Simulation summary

With r²SCAN, we obtain for YCu$_{3}$Sc$_{2}$S$_{6}$ (space group P31m) a density of 4.14 g/cc, a ΔE vs. competing phases of 7 meV atom⁻¹ and an atomisation energy per atom of 4.99 eV per atom.